Computed values

At the ωB97M-V/SMD//B3LYP-D4 with no outer waters level, aqueous [Fe(C6H5N3)(H2O)5]²⁺ (octahedral, quintet, ligand bound by 1 ring N, protonated at ring N; ligand, in any protonation state: benzotriazole) shows a Wiberg bond order from Fe to the ligand's ring N of 0.20, a lowest Wiberg bond order from Fe to water of 0.15 and a highest Wiberg bond order from Fe to water of 0.16.